{"formula": "reaction Rh(MeCp)(chd)* + H* → Rh(chd)* + MeCpH* on Rh(100)", "case": "MeCpH: 1-methylcyclopentadiene, chd: 1,3-cyclohexadiene", "xc": "harmonic transition-state theory on r2SCAN+rVV10//rev-vdW-DF2", "remark": "the same calculation in rev-vdW-DF2 missed its lab check on barriers; an adsorbed state has a lower form, perhaps behind a barrier; the path may rise further; only an estimate, as no saddle converged", "log10 of the forward rate constant in s⁻¹ (200 °C, per site at unit coverages)": 10.5, "log10 of the forward rate constant in s⁻¹ (300 °C, per site at unit coverages)": 10.9, "log10 of the forward rate constant in s⁻¹ (400 °C, per site at unit coverages)": 11.2}